amorphous Al2O3 with 7.2 OH groups/nm², surface O atom (bonded to H and Al, and to Mo of the adsorbate; 0.5 Å below the adsorbate-free surface's top heavy atom) beside intact adsorbed MoOCl4, coverage 0.90 per nm²
functional: PBEsol ΔSCF on r²SCAN+rVV10 geometries
remark: its lab check passed, but had no case like this; one small patch, and a learned potential made the glass; the surface is metastable, as it has a lower form
O 1s binding energy (referenced to the vacuum level of the adsorbate-free surface, calibrated to one measured line): 536.92 eV
binding energy offset of the oxygen 1s photoemission peak from the substrate's own peak: 0.87 eV